{"formula": "ScTeSe", "sg": "P1", "xc": "DFT (PBEsol)", "volume [Å³ per atom]": 23.2}
{"formula": "Sr2PdPtBi2", "sg": "Pc", "xc": "rev-vdW-DF2", "density of states within about 0.4 eV of the Fermi level [states/eV per atom]": 0.444}
{"formula": "Sr2Al3GaS4Se4", "sg": "Pm", "xc": "DFT (PBEsol)", "static dielectric constant": 9.4}
{"formula": "Cu2FeSiSe4", "sg": "Fmm2", "xc": "DFT (PBEsol)", "net magnetic moment [μB per atom]": 0.00}